Computed values

r²SCAN+rVV10//rev-vdW-DF2 gives the reaction Ir(EtCp)(chd)* → Ir(cyclo[C(CHCH3)CHCHCHCH])(chd)* + H* on Ir(111) precovered with 5.0 O per nm² (1.61 nm² cell, chd: 1,3-cyclohexadiene) (remark: the same calculation in rev-vdW-DF2 missed its lab check on clean surfaces' barriers; any barrier to entering the layer is left out) an E$_{TS}$ − E(gas-phase reactant) of -1.13 eV.
ωB97M-V/SMD//B3LYP-D4 gives the aqueous-phase reaction between H$_2$O$_2$ and SiH(SiH$_3$)$_3$ forming H$_2$O and SiH(SiH$_3$)$_2$(OSiH$_3$) (undissociated solutes at 1 mol L⁻¹ in pure water, no explicit solvent molecules) (remark: checked against only a few measurements) a Gibbs free energy of reaction at 25 °C of -477.9 kJ mol⁻¹ and a change in electronic energy on reaction of -492.1 kJ mol⁻¹.
DFT-r2SCAN predicts that an O atom (bonded to 2 In and 1 Ga; 3.81 Å from the defect) at an O vacancy (charge +2; the missing O was bonded to 2 In and 1 Ga; nearest metals Ga at 2.4 Å, In at 2.6 Å, Ga at 3.2 Å, In at 3.3 Å and Zn at 3.4 Å) in amorphous multicomponent oxide with In, Ga and Zn cations in a mole ratio of 3:1:2 (remark: not checked against measurements; a learned potential made the glass; without the cell's charged background, about 0.2 eV higher per unit of positive charge; with the core hole its sign may differ) has an initial-state contribution to the O 1s binding energy shift from the average over O atoms in the defect-free film of 0.16 eV and an initial-state O 1s core-level shift (CLS) from the same atom's binding energy in the pristine structure of 0.08 eV.
ωB97M-V//ωB97X-D3(BJ) predicts that gaseous AsMe⁺ (cation of: methylarsenic) has a multiplicity of the electronic ground state of 2.
RPBE predicts that alpha-Zr in P63/mmc has a relaxed volume difference with respect to the rev-vdW-DF2 value of 4.6 %.
r²SCAN+rVV10 gives the AbA BaB AbA configuration of a MoSe$_2$/WSe$_2$/MoSe$_2$ heterostack (bottom → top) (site letters run upward, cations lowercase and anions uppercase, layers constrained to equal in-plane lattice constants) (remark: not checked against measurements) a calculated band gap of 1.2 eV.
r²SCAN molecular dynamics gives the recoil ejection of Pd from the surface of bare Pd(110) (kick along the outward normal to the Pd atom, which has 7 Pd-Pd bonds to the surface and is outermost, 0.86 nm² cell at 0 K, one trajectory after a recoil of 5.061 eV) a surface-normal KE of Pd (t = 196.98 fs) of 0.52 eV and a surface-normal KE of Pd (t = 250.98 fs) of 0.37 eV.
DFT-PBEsol predicts that RP-structured Ca$_3$Hf$_2$O$_7$ ((001) film at +2% biaxial strain, space group Cmc21) (remark: not checked against measurements) has a lowest optical phonon frequency at q = 0 (24-atom cell, no non-analytic correction) of 71 cm^-1 and a max. optical phonon freq. at Γ (24-atom cell, no NAC) of 747 cm^-1.
DFT-HSE06 gives molybdenum on a lattice site in Ge (germanium) (spin state with total moment 2 μB for defect charge 0 and 1 μB for defect charge -1) (remark: the spin is unsure) an ε(0/−) − E$_v$ of 0.72 eV and an E$_c$ − ε(0/−) of 0.07 eV.
DFT-HSE06 predicts that a pair made of a nitrogen-for-oxygen substitution and a gallium antisite on the zinc site in monoclinic InGaZnO$_4$ (indium gallium zinc oxide) in P2/m, No. 10 (Ga and Zn ordered in rows, charge +1, spin 1/2, on the O site with 2 Ga and 2 Zn at a mean 2.03 Å, about Cs symmetry, nucleus: N with 3 Ga at 1.93 to 1.96 Å, part of the defect and with the most spin) has an isotropic ¹⁴N hfcc of 33.1 MHz, a dipolar hyperfine coupling T of ¹⁴N (A∥ = A$_{iso}$ + 2T) of 39.7 MHz, a ¹⁴N nuclear quadrupole coupling constant of 4.18 MHz, an asymmetry of the EFG tensor of 0.04, a Voronoi spin population of the atom of 0.850 electrons and a net s-electron spin within the atom's projector augmented-wave sphere of 0.023 electrons.
r²SCAN + spin-orbit coupling + Boltzmann transport predicts that C40 tantalum disilicide in P6$_2$22, No. 180 (remark: the same calculation in r2SCAN missed its lab check) has a phonon-limited electrical resistivity along a at 673 K of 99.9 μΩ cm, a ρ$_c$(673 K), phonon-limited of 55.6 μΩ cm and a ρ$_{ph}$,avg at 673 K (average over directions) of 79.0 μΩ cm.
r²SCAN + Boltzmann transport with a constant mean free path gives orthorhombic SnSr in Cmcm, No. 63 (r²SCAN meta-GGA geometry, axes labelled b, a, c from longest to shortest) (remark: not checked against measurements) a three-axis average of the transverse orbital MR at a field-mean free path product of 100 T nm of 0.88 %, a three-axis average of the transverse orbital MR at a field-mean free path product of 1000 T nm of 39 %, an orbital magnetoresistance with field parallel to current (average of three axes, B times mean free path = 100 T nm) of 0.30 % and an orbital magnetoresistance with field parallel to current (average of three axes, B times mean free path = 1000 T nm) of 7.1 %.
ωB97X-D3(BJ) gives gaseous NiCpF (name: (cyclopentadienyl)fluoronickel) a ZPVE of 2.342 eV.
ωB97M-V//ωB97X-D3(BJ) gives the gas-phase dissociation PH2(NEt2)⁺ → PH2 + NEt2⁺ (rearranged) (remark: not checked against measurements) a ΔE of dissociation at 0 K of 0.23 eV.
HISS predicts that a Si dangling bond (backed by three O) with added OH near the interface of SiO2 on Si(110) (4.3 Å into the amorphous SiO2 from interface 2) (remark: one site in one model; the site was built around H, so may be tight; a lower structure may be missing; not checked against measurements) has a binding energy (positive if bound) relative to a free OH radical, charge 0 before and after of 6.08 eV, a binding energy (positive if bound) relative to a free OH radical (Fermi level at the VBM of Si) of 5.00 eV, a binding energy (positive if bound) relative to a free OH radical (Fermi level at mid-gap of Si) of 5.70 eV and a binding energy (positive if bound) relative to a free OH radical (Fermi level at the CBM of Si) of 6.08 eV.
r²SCAN-D4//ωB97X-D3(BJ) gives the gas-phase dissociative electron attachment e⁻ + GeCl3(NHMe) → GeCl3⁻ + NHMe (remark: not checked against measurements) a thermochemical threshold at 0 K of -0.71 eV.
DFT-r2SCAN predicts that a pair made of a phosphorus-for-selenium substitution and a chlorine-for-selenium substitution in 2H-tungsten(IV) selenide in P6$_3$/mmc, No. 194 (2H stacking, cell parameters taken from experiment, defect charge 0) has a ⟨q$_{Bader}$⟩ over 3 W atoms at 1.9 Å from the defect centre of 1.08 e and a ⟨q$_{Bader}$⟩ over 11 Se atoms at 3.7 Å from the defect centre of -0.53 e.
r²SCAN+rVV10//rev-vdW-DF2 predicts that the reaction Ru(C6H6)(chd)* → Ru(cyclo[CCHCHCHCHCH])(chd)* + H* on Ru(0001) precovered with 7.5 O per nm² (1.59 nm² cell, chd: 1,3-cyclohexadiene) (remark: the same calculation in rev-vdW-DF2 missed its lab check on clean surfaces' barriers; the barrier may be too high, as the path starts above the reactants' lowest state) has an E$_a$ from the adsorbed reactant of 1.04 eV and a transition-state energy relative to that on the clean surface, both referenced to the gas phase of 0.69 eV.
PBEsol on HSE06 geometries predicts that an oxygen divacancy in MgO (magnesium monoxide) (charge +1, spin 1/2, about D2h symmetry) has a total magnesium spin population of 0.78 electrons and a total oxygen spin population of 0.22 electrons.
HISS gives an S vacancy near the interface of amorphous SiO$_2$ on monolayer MoS$_2$ (1.5 Å into the monolayer MoS2 from interface 2, at a site bonded to 3 Mo, Fermi level at the VBM of monolayer MoS2, against orthorhombic S8) (remark: one site in one model; a nearby site is lower; the defect moves or rebonds away from this site; not converged with the cell's size; a broken-symmetry spin state; not checked against measurements) a defect formation energy in charge state -1 of 4.32 eV.
LAK + Boltzmann transport with a constant mean free path predicts that hexagonal PdBaAs in P$\bar{6}$m2, No. 187 (r2SCAN-relaxed structure) (remark: not checked against measurements; without dispersion, so weakly bound layers or chains may lie too far apart) has a three-axis average of the transverse orbital MR at a field-mean free path product of 100 T nm of 0.24 %, a three-axis average of the transverse orbital MR at a field-mean free path product of 1000 T nm of 17 %, an orbital magnetoresistance with field parallel to current (average of three axes, B times mean free path = 100 T nm) of 0.12 % and an orbital magnetoresistance with field parallel to current (average of three axes, B times mean free path = 1000 T nm) of 4.0 %.
transition-state theory on optB88-vdW//r²SCAN+rVV10 gives MoO2Cl2 adsorbed on a full inhibitor layer of 3-hexyne (bound by hexyne + H* → C6H11*; 2.7 per nm²) on amorphous MoO3 with 4.1 OH per nm² (a model of molybdenum's native oxide) (1.46 nm² cell, gas at 10 Pa) (remark: not checked against measurements; one patch of a glass that a learned potential made; with estimated vibrations) a lg θ$_{eq}$ for molecular adsorption at 400 °C, with no reactions considered of -8.5.
r²SCAN + dilute-defect thermodynamics gives cubic Al$_3$Zr (zirconium trialuminide) in Pm$\bar{3}$m, No. 221 (0.2 at.% Al-rich) (remark: this method missed its lab check on diffusion in compounds; a lower path may exist) a Q$_{eff}$ for diffusion via divacancies at 300 °C, E$_f$ + E$_m$ of 3.36 eV.
DFT-PBEsol gives cadmium-doped tetragonal ZrO$_2$ (space group P42/nmc) with Cd on 6.25% of its cation sites and compensating vacancies on 3.12% of its O sites (relaxed lattice parameters and positions (zero stress), one Zr$_{30}$Cd$_2$O$_{62}$ SQS, no configurational averaging) (remark: not checked against measurements) a mean electronic dielectric constant of 5.51.
rev-vdW-DF2 gives AlClI$_2$ adsorbed on NiAl(110) exposing both Al and Ni atoms (remark: a pose with a barely broken bond is lower; some starts fell apart, so it may be short-lived) a change in zero-point energy upon adsorption of 0.01 eV, a net Bader charge of the adsorbate of -0.03 e, a ΔWF on adsorption, 0.94 nm² per adsorbate of 0.15 eV and a highest harmonic vibrational frequency of the adsorbate of 416 cm^-1.
HSE06 on r²SCAN+rVV10 geometries gives yttrium-doped tetragonal Hf$_{0.5}$Zr$_{0.5}$O$_2$ (space group P42/nmc) with Y on 12.5% of its cation sites and compensating vacancies on 3.12% of its O sites (polar-phase (001) in-plane lattice, ε$_∥$ = 0%, this phase in its lowest-energy epitaxial orientation, single quasirandom Hf$_{14}$Zr$_{14}$Y$_4$O$_{62}$ supercell) (remark: not checked against measurements; the tetragonal cell is distorted, and is tetragonal only on average) a calculated band gap (counting any defect levels) of 5.5 eV.
r²SCAN+rVV10//rev-vdW-DF2 predicts that dissociation of adsorbed SiBrI into SiBr* and I* on Si-terminated t-WSi$_2$(112) (tetragonal) (remark: the same calculation in rev-vdW-DF2 missed its lab check; the saddle is mainly another motion than the bond's breaking) has an E$_a$ from the adsorbed reactant of 0.09 eV.
RPBE on r²SCAN geometries gives an extra Ag atom in amorphous Hf41Si11N48 (relaxed from the largest voids, mean over sites) (remark: the same calculation in r2SCAN missed its lab check; a learned potential made the glass; single hops understate the barrier to diffusion) a minimum single-hop barrier of 1.09 eV and a solution energy at the transition state of the lowest-barrier hop (bulk Ag reference) of 2.25 eV.
HISS gives Br on O's site in α-Al2O3 in R-3c (net spin 1 μB at charge +2 and 0 μB at charge +1, in a metastable form at charge +2) (remark: one charge is never the lowest (negative U); such values missed their lab check) an energy released on relaxing charge state +2 from the equilibrium geometry of charge state +1 to its own of 1.31 eV and an energy released on relaxing charge state +1 from the equilibrium geometry of charge state +2 to its own of 2.44 eV.
DFT-HSE06 gives chromium substituting for molybdenum next to one hydrogen adatom in free-standing monolayer 2H-MoS$_2$ (remark: such values missed their lab check) an ε(+/0) − E$_v$ of 0.36 eV, an E$_c$ − ε(+/0) of 1.86 eV, a defect level ε(+1/0) with respect to the vacuum level of -6.01 eV, an ε(0/−) − E$_v$ of 1.74 eV, an E$_c$ − ε(0/−) of 0.48 eV and a defect level ε(0/-1) with respect to the vacuum level of -4.63 eV.
binary-encounter-Bethe (BEB) theory on Hartree-Fock orbitals with an ωB97M-V threshold gives gaseous CBrI (name: bromoiodomethylene) (remark: not checked against measurements) a total ionization cross section at an incident electron energy of 70 eV of 10.8 Å², a total ionization cross section at an incident electron energy of 100 eV of 10.0 Å², a total ionization cross section at an incident electron energy of 200 eV of 7.45 Å², a total ionization cross section at an incident electron energy of 500 eV of 4.15 Å² and a total ionization cross section at an incident electron energy of 1000 eV of 2.47 Å².
transition-state theory on ωB97M-V//r²SCAN+rVV10 predicts that the reaction [C2H5O]* + MoO2Cl2 → Cl* + [C2H5O]MoO2Cl at a full inhibitor layer of ethanol (bound by EtOH + OH* → C2H5O* + H2O; 3.4 per nm²), less one molecule per cell, on W native oxide, modeled as a-WO$_3$ with 4.1 OH/nm² (supercell area 1.46 nm², p$_{gas}$ = 10 Pa) (remark: not checked against measurements; from a constrained structure, not a true saddle; one patch of a glass that a learned potential made; the true top may be higher; with estimated vibrations) has a log10 of the net turnover frequency in s⁻¹ at 250 °C, neglecting competing reactions of -3.2, a log10 of the net turnover frequency in s⁻¹ at 400 °C, neglecting competing reactions of -2.7 and a log10 of the net turnover frequency in s⁻¹ at 550 °C, neglecting competing reactions of -2.3.